Simulation summary

We ran DFT (r2SCAN) on an O atom (bonded to 2 In and 2 Ga; 3.83 Å from the defect) at an O vacancy holding two H (charge +2; as one H on metal and a hydroxyl; the missing O was bonded to 3 Ga; nearest metals Ga at 1.9 Å, Ga at 1.9 Å, Ga at 3.1 Å, Ga at 3.8 Å and Ga at 3.9 Å) in a-InGaO (In:Ga = 1:5) (remark: such values missed their lab check; a learned potential made the glass) and found that its C_Q(¹⁷O) is 1.90 MHz and its quadrupole asymmetry parameter η is 0.41. When an O atom (bonded to 2 Ga and 1 Zn; 2.48 Å from the defect) at an O vacancy holding two H (charge 0; as two H on metals; the missing O was bonded to 2 Ga and 1 Zn; nearest metals Ga at 1.7 Å, Ga at 1.9 Å, Zn at 2.0 Å, Zn at 3.0 Å and Ga at 3.1 Å) in a-GaZnO (Ga:Zn = 2:1) is calculated with HSE06 on r2SCAN geometries (remark: such values missed their lab check; a learned potential made the glass), the C_Q(¹⁷O) is 5.55 MHz. When an O atom (bonded to 4 In; 2.73 Å from the defect) at an O vacancy holding one H (charge +1; as H on metal; the missing O was bonded to 3 In and 1 Zn; nearest metals In at 2.1 Å, In at 2.2 Å, In at 2.6 Å, Zn at 3.3 Å and In at 3.4 Å) in a-InZnO (In:Zn = 5:1) is calculated with HSE06 on r2SCAN geometries (remark: such values missed their lab check; a learned potential made the glass), the C_Q(¹⁷O) is 1.87 MHz. When an O atom (of a hydroxyl; neighbours In at 2.16 Å (which has 6 O), In at 2.27 Å (6 O), In at 2.32 Å (6 O); H at 0.991 Å; 0.99 Å from the defect) at interstitial H (charge -1; as a hydroxyl; nearest metals In at 2.5 Å, In at 2.7 Å, In at 2.7 Å, In at 2.7 Å and In at 2.8 Å) in a-InGaO (In:Ga = 2:1) is calculated with HSE06 on r2SCAN geometries (remark: such values missed their lab check; a learned potential made the glass; metals trap two of the electrons, and in HSE06 such forms are almost never as stable as charge +1; includes a lasting rearrangement of the glass), the C_Q(¹⁷O) is -4.31 MHz and the quadrupole asymmetry parameter η is 0.64. When an O atom (neighbours Ga at 1.89 Å (which has 4 O), Ga at 2.15 Å (5 O), In at 2.22 Å (5 O), In at 2.38 Å (4 O); 2.68 Å from the defect) at interstitial H (charge -1; as H on metal; nearest metals Ga at 1.7 Å, In at 1.8 Å, Ga at 2.7 Å, In at 3.1 Å and Ga at 3.3 Å) in a-InGaO (In:Ga = 1:1) is calculated with LAK on r2SCAN geometries (remark: such values missed their lab check; a learned potential made the glass; usually not the lowest form at this charge; includes a lasting rearrangement of the glass), the C_Q(¹⁷O) is 2.64 MHz and the quadrupole asymmetry parameter η is 0.46. When an O atom (bonded to 1 In and 2 Ga; 3.82 Å from the defect) at interstitial H (charge -1; as H on metal; nearest metals Ga at 1.9 Å, Ga at 2.0 Å, In at 2.0 Å, Zn at 2.6 Å and In at 3.3 Å) in amorphous oxide with a metal composition of In:Ga:Zn = 2:3:1 is calculated with DFT (r2SCAN) (remark: such values missed their lab check; a learned potential made the glass; usually not the lowest form at this charge), the C_Q(¹⁷O) is 3.92 MHz and the quadrupole asymmetry parameter η is 0.55. We ran LAK on r2SCAN geometries on an O atom (bonded to 2 In and 2 Zn; 2.47 Å from the defect) at interstitial H (charge -1; as H on metal; nearest metals In at 1.8 Å, Zn at 2.2 Å, Zn at 2.5 Å, In at 2.7 Å and In at 3.0 Å) in a-InZnO (In:Zn = 2:1) (remark: such values missed their lab check; a learned potential made the glass; usually not the lowest form at this charge; includes a lasting rearrangement of the glass) and found that its C_Q(¹⁷O) is -1.72 MHz. When an O atom (bonded to 2 Ga and 1 Zn at 1.81 to 2.02 Å) in a-GaZnO (Ga:Zn = 5:1) (defect-free, quenched sample 8) is calculated with DFT (r2SCAN) (remark: such values missed their lab check; a learned potential made the glass), the C_Q(¹⁷O) is 5.45 MHz and the quadrupole asymmetry parameter η is 0.27. We ran DFT (r2SCAN) on an O atom (of a hydroxyl; neighbours Ga at 1.90 Å (which has 5 O), Ga at 2.10 Å (6 O); H at 0.973 Å; 0.97 Å from the defect) at interstitial H (charge +1; as a hydroxyl; nearest metals Ga at 2.3 Å, Ga at 2.6 Å, Ga at 2.7 Å, Ga at 2.7 Å and Ga at 2.9 Å) in amorphous Ga₂O₃ (remark: such values missed their lab check; a learned potential made the glass) and found that its C_Q(¹⁷O) is -6.11 MHz and its quadrupole asymmetry parameter η is 0.74. When an O atom (bonded to 3 In and 1 Zn; 3.76 Å from the defect) at an O vacancy with one H 3.4 Å away (charge -1; as H on metal; the missing O was bonded to 3 In and 1 Zn; the metals nearest to the vacant site are Zn at 1.6 Å, In at 1.9 Å, In at 1.9 Å, In at 2.8 Å and In at 3.4 Å) in a-InZnO (In:Zn = 1:1) is calculated with LAK on r2SCAN geometries (remark: such values missed their lab check; a learned potential made the glass; it may ionize in a larger cell; metals trap two of the electrons, and in HSE06 such forms are almost never as stable as charge +1), the C_Q(¹⁷O) is -1.61 MHz.